Computed values

Task: estimate the r2SCAN result for the (11-20) surface plane of Cu1 Ni2 Ru1 (space group P-6m2, #187) (6.4 Å film).
Answer: work function 4.58 eV

Task: estimate the N12-SX result for the (010) surface plane of Al3 As1 In1 P3 (space group Cm, #8) (6.0 Å film).
Answer: ionization potential 5.81 eV

Task: estimate the BLYP result for the (001) surface plane of Al3 Ga2 N5 (space group I4/mmm, #139) (10.3 Å film).
Answer: electron affinity 2.11 eV

Q: What does PBEsol give for the (110) surface plane of Al1 Ga4 La1 (space group Cmcm, #63) (8.6 Å film)?
A: The surface energy is 0.76 J/m².

Q: What does HISS give for the (11-20) surface of SrMgGa4 (space group P-6m2) (6.6 Å film) (remark: doubtful: it includes the strain energy of another functional's geometry)?
A: The surface energy is 0.74 J/m².

Task: estimate the TASK result for the C_P defect (4-fold site) in P3 Rb1 Zn4 (space group R-3m, #166) (1 in 12) (remark: doubtful).
Answer: net spin moment of the cell 0.487 μB and largest spin moment on one atom 0.041 μB

Task: estimate the WC result for the (11-20) surface plane of As2 Ga5 N2 P1 (space group R3m, #160) (7.3 Å film).
Answer: electron affinity 4.11 eV

Q: What does PBEsol give for the neutral Pt_Y defect (site 2 of 2) in Pt12 Ta1 Y3 (space group P4/mmm, #123) (32-atom cell, from the pure elements)?
A: The defect formation energy is 4.53 eV.